DFT results

formula	functional	remark	result
Ta on Zr's site beside an adatom of H in free-standing monolayer 1T-ZrS2	r2SCAN+rVV10	a lower bound, as the guest's own compounds aren't counted; not checked against measurements	energy of formation of the uncharged defect in zirconium-rich conditions, with tantalum referred to body-centred cubic Ta and hydrogen to gaseous H₂ 2.91 eV; energy of formation of the uncharged defect in sulfur-rich conditions, with tantalum referred to body-centred cubic Ta and hydrogen to gaseous H₂ -2.28 eV
freestanding 1T-PtSe₂ monolayer with one In adatom	r2SCAN+rVV10	not checked against measurements	E_form of the neutral state, In-rich limit (μ_In = bulk In) 0.87 eV
adatom of H on free-standing monolayer WS2 (2H) under 2% biaxial tension	HSE06 hybrid DFT	not checked against measurements	zero-charge defect formation energy, H₂ gas reservoir 1.86 eV
free-standing 2H-MoS₂ monolayer with Sn at the S site	HSE06 hybrid DFT	not checked against measurements	formation energy when neutral (from α-Sn and α-S) 2.93 eV
complex of Mo_Te and an adjacent in-plane V_Te in a free-standing 2H-phase MoTe₂ monolayer	HSE06 hybrid DFT	the same atoms are lower as another defect; not checked against measurements	formation energy when neutral (from bcc Mo and solid Te) 6.14 eV; formation energy at q = 0 under molybdenum-rich conditions 5.14 eV; formation energy at q = 0 under tellurium-rich conditions 7.14 eV
an adatom of O on free-standing monolayer h-BN	HSE06 hybrid DFT	not checked against measurements	zero-charge defect formation energy, O₂ gas reservoir 1.34 eV
magnesium ad-atom on a single freestanding sheet of 2H-phase WSe₂	HSE06 hybrid DFT	not checked against measurements	neutral formation energy referenced to hcp Mg 1.44 eV
O adatom on free-standing monolayer InSe	HSE06 hybrid DFT	the same atoms are lower as another defect; not checked against measurements	zero-charge defect formation energy, O₂ gas reservoir 0.11 eV
free-standing 2H-MoSe₂ monolayer with Pt at the Se site	rev-vdW-DF2	not checked against measurements	formation energy when neutral (from fcc Pt and solid Se) 2.72 eV
substitutional H on the Se site in freestanding 1T-ZrSe₂ monolayer	HSE06 hybrid DFT	depends on the cell's size; a lower bound, as the guest's own compounds aren't counted; not checked against measurements	E_form of the neutral defect, Zr-rich, H reference: H₂ gas -0.05 eV; E_form of the neutral defect, Se-rich, H reference: H₂ gas 2.30 eV
Si-for-Ga substitution in a freestanding monolayer of GaS	rev-vdW-DF2	not checked against measurements	formation energy when neutral (from diamond-structure Si and solid Ga) 1.86 eV
Si-on-N defect at an inner N position in a single layer of MoSi₂N₄ in vacuum	HSE06 hybrid DFT	the same atoms are lower as another defect; not checked against measurements	formation energy when neutral (from diamond-structure Si and N2 gas) 6.67 eV
free-standing pentagonal PdS₂ ML with Ni on one Pd site	rev-vdW-DF2	not checked against measurements	formation energy when neutral (from fcc Ni and fcc Pd) 0.07 eV
Bi-for-Ga substitution in a freestanding monolayer of GaSe	r2SCAN+rVV10	a lower bound, as the guest's own compounds aren't counted; not checked against measurements	ΔHf(q = 0), Ga-rich, Bi referenced to its elemental solid 2.34 eV; ΔHf(q = 0), Se-rich, Bi referenced to its elemental solid 1.08 eV
freestanding 1T-HfS₂ monolayer with one In adatom	r2SCAN+rVV10	depends on the cell's size; not checked against measurements	E_form of the neutral state, In-rich limit (μ_In = bulk In) 0.38 eV
OH on Se's site in free-standing monolayer PdSe2 (pentagonal)	rev-vdW-DF2	a lower bound, as the guest's own compounds aren't counted; not checked against measurements	neutral-defect formation energy (selenium-rich, O from gaseous O₂, H from gaseous H₂) -0.50 eV; neutral-defect formation energy (palladium-rich, O from gaseous O₂, H from gaseous H₂) -0.69 eV
free-standing Janus WSSe ML (2H) containing P at one Se site	rev-vdW-DF2	a carrier spreads over the cell; not checked against measurements	formation energy when neutral (from black P and solid Se) 1.36 eV
Au adatom on free-standing monolayer SnO	rev-vdW-DF2	not checked against measurements	E^f[D^0] with fcc Au as the Au reservoir 1.58 eV
substitutional Se on the S site in freestanding 1T-SnS₂ monolayer	HSE06 hybrid DFT	not checked against measurements	neutral formation energy referenced to solid Se and α-S 0.10 eV